Simulation summary

| formula | space group | case | theory | remark | result |
|---|---|---|---|---|---|
| clean NiSi(010) slab (Miller indices referred to the Pnma cell with b shortest) | - | C atom (in C2H5Ga; bonded to 2 H, C and Ga) of reacted GaEt3 (split into C2H5Ga (on Ni) and 2 × C2H5 (on Si)), coverage 0.89 per nm² | r²SCAN ΔSCF on r²SCAN+rVV10 geometries | its lab check passed, but had no case like this; the thin slab distorts; the surface is metastable, as it has a lower form; other products may be lower | C 1s binding energy (referenced to the Fermi level, calibrated to one measured line) 284.03 eV |
| bare Pt(111) surface | - | ordered monolayer of the thiol C12H26S (R-SH → RS* + ½ H2, R = dodecyl), 4.28 molecules per nm², 2 per cell | optB88-vdW on rev-vdW-DF2 geometries | not checked against measurements | grafting energy per molecule from the vapour onto the ungrafted surface (favourable when negative) -2.81 eV |
| Rh | Fm$\bar{3}$m | substrate-free layer, 0.66 nm thick, parallel to the (111) plane, 3 atomic layers, with 8 N atoms/nm² adsorbed in an ordered layer on the top face, 300 K, current along [10-1], by projection on atomic spheres | r2SCAN | magnetic here, unlike the bulk, perhaps spuriously; functionals differ widely on its moments; the adsorbed layer is unstable against desorbing as molecules | relative contribution of adsorbed nitrogen to the ballistic conductance 1.7 %; relative contribution of atomic layer 1 from the top to the ballistic conductance 24.7 %; relative contribution of atomic layer 2 from the top to the ballistic conductance 36.7 %; relative contribution of atomic layer 3 from the top to the ballistic conductance 36.9 % |
| Si(CH$_{3}$)$_{3}$(N(CH$_{3}$)$_{2}$) + AlH$_{3}$ → SiH(CH$_{3}$)$_{2}$(N(CH$_{3}$)$_{2}$) + AlH$_{2}$(CH$_{3}$) (gas phase, ligand exchange) | - | - | transition-state theory with Eckart tunneling on PW6B95-D3(BJ)//ωB97X-D3(BJ) | not checked against measurements | log10 k at 100 °C (high-pressure limit, k in cm³ molecule⁻¹ s⁻¹) -24.0; log10 k at 200 °C (high-pressure limit, k in cm³ molecule⁻¹ s⁻¹) -22.2; log10 k at 300 °C (high-pressure limit, k in cm³ molecule⁻¹ s⁻¹) -21.0; log10 k at 400 °C (high-pressure limit, k in cm³ molecule⁻¹ s⁻¹) -20.1 |
| tetragonal (P42/nmc) Hf$_{0.5}$Zr$_{0.5}$O$_{2}$ co-doped with Al on 12.5% and Ge on 6.25% of the cation sites, with compensating vacancies on 3.12% of the O sites | - | stress-free, one quasi-random Hf13Zr13Al4Ge2O62 cell | PBEsol | the same calculation in r2SCAN+rVV10 missed its lab check; the tetragonal cell is distorted, and is tetragonal only on average | ε$_{r}$^S (static, mean) 26.0; smallest principal value of ε$_{r}$^S (static) 20.7; intermediate principal static dielectric constant (strain-clamped) 25.7; largest eigenvalue of the static dielectric tensor at fixed strain 31.5 |
| 4H-SiC(0001), with one H on each top Si atom | - | band of the antisymmetric C-H stretch of CH3 bonded to Si (6 modes per cell) at the reacting site after the step Si-H* + SiMe3(NMe2) → Si-SiMe3* + HNMe2, 1.0 nm² cell | PBEsol | the product may have lower forms | ω$_{harm}$ (intensity-weighted mean) 3035 1/cm |
| InGaZnO$_{4}$ (amorphous) | - | Zn atom (bonded to 4 O; 3.58 Å from the defect) at an O vacancy holding one H (charge -1; as H on metal; the missing O was bonded to 1 Ga and 2 Zn; nearest metals Zn at 1.9 Å, Ga at 2.0 Å, Zn at 2.1 Å, Ga at 2.6 Å and Zn at 2.9 Å) | r2SCAN | such values missed their lab check; a learned potential made the glass; metals trap two of the electrons, and in HSE06 such forms are almost never as stable as charge +1; includes a lasting rearrangement of the glass | C_Q (e²qQ/h) of ⁶⁷Zn -18.9 MHz; asymmetry parameter η of the electric field gradient tensor 0.85 |
| the gas-phase reaction Al(C2H5)2Cp → AlH(C2H5)Cp + C2H4 | - | - | r²SCAN-D4//PBE0-D3(BJ) | the same calculation in ωB97M-V missed its lab check on main-group barriers | enthalpy barrier at 298 K for one step 141.7 kJ mol⁻¹ |
| the reaction Mo(C6H6)(CO)3(g) + 3/2 H2O2(g) → Mo(s) + C6H6(g) + 3 CO2(g) + 3/2 H2(g) | - | - | CCSD(T) with measured sublimation enthalpies | - | reaction enthalpy ΔH at T = 298 K -5.79 eV |
| the gas-phase dissociative ionization e⁻ + SnMe3Ph → SnMe3 + Ph⁺ + 2 e⁻ | - | - | r²SCAN-D4//ωB97X-D3(BJ) | not checked against measurements | minimum energy thermochemically required for the reaction at 0 K 11.34 eV |
| conversion of adsorbed CHC(CF$_{3}$)O and adsorbed oxygen into adsorbed CC(CF$_{3}$)O and adsorbed OH on Ir(111) | - | - | harmonic transition-state theory on RPBE//rev-vdW-DF2 | - | log10 of the forward reaction rate per site in s⁻¹ at unit coverages and 200 °C -3.7; log10 of the forward reaction rate per site in s⁻¹ at unit coverages and 300 °C -0.7; log10 of the forward reaction rate per site in s⁻¹ at unit coverages and 400 °C 1.4; log10 of the backward rate constant in site⁻¹ s⁻¹ at 300 °C and unit coverages 3.5 |
| trigonal YOF | - | sodium-on-yttrium substitution, with the pure elements as reservoirs | HSE06 | a hybrid suits this metal reservoir poorly; not checked against measurements | defect formation energy at mid-gap 6.08 eV; favoured charge state with the Fermi energy at the middle of the band gap -2 e; formation energy in the 0 charge state with the Fermi level at the valence band maximum 8.99 eV; formation energy in the -2 charge state with the Fermi level at the valence band maximum 12.71 eV |
| amorphous SiO$_{2}$ surface bearing 4.1 OH groups per nm² | - | reaction O-H* + Ru(EtCp)2 → O-Ru(EtCp)* + EtCpH (Ru(EtCp)2 = bis(ethylcyclopentadienyl)ruthenium) at a full inhibitor layer of 1,3-dimethylimidazol-2-ylidene (bound by IMe + H* → C5H9N2*; 0.7 per nm²), 1.45 nm² cell, gas at 10 Pa | transition-state theory on r²SCAN+rVV10 | not checked against measurements; one patch of a glass that a learned potential made; the slab has a lower form; with estimated vibrations | log10 of the desorption rate constant of the gaseous product in s⁻¹ at 250 °C 0.6; lg(r$_{f}$ / s⁻¹) per site, reverse reaction excluded, T = 250 °C -13.7 |
| 180° ferroelectric domain wall parallel to (010) in the polar orthorhombic (Pca2_1) phase of ZrO$_{2}$ | - | with the tetragonal pattern kept and the polar layers in register, at -1% biaxial strain across the polar axis | PBEsol | not checked against measurements; the cell's two walls differ | domain wall energy per unit area 327.9 mJ/m²; domain-wall migration barrier for a one-step shift of the whole wall, with O staying in its cation tetrahedron 43.2 mJ/m² |
| amorphous HfO2 with 6.7 OH per nm² | - | reaction O-H* + HfCp(NMe2)3 → O-Hf(C5H5)(NMe2)2* + HNMe2 (HfCp(NMe2)3 = (cyclopentadienyl)tris(dimethylamido)hafnium) at a full inhibitor layer of 3-hexyne (bound by hexyne + H* → C6H11*; 2.5 per nm²), 1.19 nm² cell | HSE06-D3(BJ)//r²SCAN+rVV10 | not checked against measurements; a surface atom is drawn up, over an unknown barrier; an unconfirmed saddle; one patch of a glass that a learned potential made | ΔE$_{TS}$ (vs. separated reactants) 1.55 eV; activation barrier relative to the adsorbed state 2.35 eV; ΔE$_{TS}$ = E$_{TS}$(with inhibitor) − E$_{TS}$(without inhibitor), best site on each surface 3.30 eV |
| reaction Mo(N(CH3)2)4* → Mo(N(CH3)2)3* + N(CH3)2* on Si-terminated tetragonal MoSi2(112) precovered with 15.7 Si per nm² | - | 1.65 nm² cell | optB88-vdW//rev-vdW-DF2 | the same calculation in rev-vdW-DF2 missed its lab check on clean surfaces' barriers; the surface itself rearranges; the layer rearranges into a lower form than its reference; an adsorbed state may be short-lived; the barrier may be too high, as the path starts above the reactants' lowest state; the search may have missed a lower arrangement of the layer; the layer is metastable | activation energy from the adsorbed reactant 1.06 eV |
| [NbO(O$_{2}$)(OH)$_{3}$(H$_{2}$O)]²⁻ in aqueous solution | - | distorted pentagonal bipyramidal, singlet, ligand bound by 2 O; ligand, in any protonation state: peroxide | ωB97M-V/SMD//B3LYP-D4 with no outer waters | - | ε$_{HOMO}$ -8.540 eV; E(LUMO) (may correspond to a diffuse state) 0.916 eV; Gibbs energy of solvation in a continuum solvent -963.4 kJ mol⁻¹; μ (center-of-mass origin) 9.11 D |
| (010) surface of α-MoO$_{3}$ with 10.8 HF per nm² adsorbed on the clean surface | - | 1.29 nm² cell | r²SCAN+rVV10 | a rebuilt layer, which a real surface needn't reach; the slab may be too thin | mean QTAIM (Bader) atomic charge in the starting surface, surface Mo subsequently bonded to 1 added F 2.80 e; post-modification mean Bader charge of surface Mo bound to 1 added F 2.90 e; average backbond length to O before the modification for surface Mo bound to 1 of the added F (intact backbonds only) 1.876 angstrom; final mean length of surviving Mo–O back bonds at surface Mo coordinated by 1 added F 1.847 angstrom |
| gas-phase dissociation SnMe2I⁺ → SnMe2 + I⁺ | - | - | ωB97M-V//ωB97X-D3(BJ) | not checked against measurements | energy change on dissociation at 0 K 5.26 eV |
| antipolar orthorhombic (Pbca) HfO2 with Gd on 3.12% of the cation sites and Ta on 3.12% of the cation sites | - | stress-free, one quasi-random Hf30GdTaO64 cell | HSE06 on r²SCAN+rVV10 geometries | not checked against measurements | energy relative to the polar o-phase (Pca2_1) -13.3 meV per formula unit |
| layered hexagonal (held flat) Al0.67Sc0.33N with La on 16.7% of the cation sites | - | clamped to the wurtzite phase's (0001) plane at -3% biaxial strain, one quasi-random Al24Sc16La8N48 cell | HSE06 on r²SCAN+rVV10 geometries | not checked against measurements | top of the valence band relative to that in the wurtzite film after aligning at the anion sites 0.18 eV; E$_{CBM}$ − E$_{CBM}$(wurtzite film), aligned at the anions -0.16 eV |
| stack of fcc rhodium (111) topped by B20-phase CoSi (001) | - | listed from the bottom up, matched at 15:5 surface cells, strained by up to 1.6%, each crystal's close-packed rows turned from the last one's by 3° | LDA + Landauer transport | the same calculation in r2SCAN missed its lab check on sharp joins of pure metals; an idealized interface; sensitive to the cell, as the crystal has few channels; its magnetic state is unsure | resistance-area product 16.3 fΩ m²; mean reflection coefficient for electrons arriving from the bottom Rh layer 98.0 %; mean electron reflection probability for incidence from the upper CoSi 42.2 %; Landauer conductance divided by cross-sectional area 0.04291 ×10¹⁵ S/m² |
| ligand-dissociation step Ni(cyclo[C(CHCH$_{3}$)CHCHCHCH])* ⟶ Ni* + cyclo[C(CHCH$_{3}$)CHCHCHCH]* at the Ni(111) surface | - | - | r²SCAN+rVV10//rev-vdW-DF2 | this method puts whole depositions too far uphill | reaction energy with each species adsorbed separately 0.03 eV |
| gas-phase unimolecular decomposition of the BCl(OH)$_{2}$ cation to the BCl(OH) cation and neutral OH | - | - | ωB97M-V//ωB97X-D3(BJ) | not checked against measurements | energy change on dissociation at 0 K 1.88 eV |
| gaseous Ge(NMe2)4 | - | name: tetrakis(dimethylamino)germane | binary-encounter-Bethe (BEB) theory on Hartree-Fock orbitals with an ωB97M-V threshold | not checked against measurements | electron-impact ionisation rate coefficient for Maxwellian electrons at kT = 2 eV 1.3e-15 m³/s; electron-impact ionisation rate coefficient for Maxwellian electrons at kT = 3 eV 7.8e-15 m³/s; electron-impact ionisation rate coefficient for Maxwellian electrons at kT = 5 eV 4.5e-14 m³/s; electron-impact ionisation rate coefficient for Maxwellian electrons at kT = 10 eV 2.3e-13 m³/s |
| gaseous Si(OH)(OEt)2 | - | name: diethoxo(hydroxo)silicon | ωB97X-D3(BJ) | - | ZPVE 4.274 eV |
| S substituting for Ru at the Σ5 (210)[001] symmetric tilt grain boundary in CsCl-type RuAl | - | 0.84 solute atoms per nm² | PBEsol | not checked against measurements | most-stable-site segregation energy, bulk RuAl same-site reference, negative when bound -2.08 eV |
| Cu$_{2}$O(100) with a bridging OH density of 5.6 nm⁻², as a model of the native oxide on Cu | - | reaction O-H* + HfCl4 → O-HfCl3* + HCl at a full inhibitor layer of aniline (bound by aniline + OH* → C6H6N* + H2O; 4.2 per nm²), 1.43 nm² cell, gas at 10 Pa | transition-state theory on rev-vdW-DF2//r²SCAN+rVV10 | not checked against measurements; with estimated vibrations | log10 of the net rate per site in s⁻¹ at 150 °C, for this reaction in the absence of competing ones -19.3; log10 of the net rate per site in s⁻¹ at 250 °C, for this reaction in the absence of competing ones -15.6; log10 of the net rate per site in s⁻¹ at 350 °C, for this reaction in the absence of competing ones -13.1 |
| β-Ga2O3 | C2/m | Ti on Ga's site, in its lowest form at each charge | HSE06 | the supercell may bias an open shell's anisotropy; not checked against measurements | strain derivative of the formation energy in charge state 0 under tensile biaxial strain in the (001) plane -64 meV/%; strain derivative of the defect formation energy under uniaxial tension along [100], charge state 0 -5 meV/% |
| H–Si(100)(2×1) with one Si–H bond per dimer atom | - | band of the Si-H stretch of SiH bonded to three Si (one mode per cell) at the reacting site after the step Si-H* + MoO2Cl2 → Si-MoO2Cl* + HCl, 1.2 nm² cell | PBEsol | the product may have lower forms | harmonic vibrational frequency 2115 1/cm |
| LuNiGa | Pnma | r2SCAN structure, axes b < a < c | LAK + Boltzmann transport with a constant mean free path | the same calculation in r2SCAN missed its lab check; so anisotropic that a polycrystal's value can lie far from the mean | 295 K ordinary Hall coeff. (low field, B along a, − for electrons, + for holes) -2.08 ×10⁻¹⁰ m³/C; 295 K ordinary Hall coeff. (low field, B along b, − for electrons, + for holes) -4.85 ×10⁻¹⁰ m³/C; ordinary weak-field Hall coefficient at 295 K with the field along the c axis (negative for electron-like carriers) -1.47 ×10⁻¹⁰ m³/C; directionally averaged low-field Hall coefficient R$_{0}$ at T = 295 K -2.80 ×10⁻¹⁰ m³/C |
| C15 SrPd$_{2}$ | - | r2SCAN structure | HSE06 | - | Fermi velocity averaged over the Fermi surface 6.02 ×10⁵ m/s |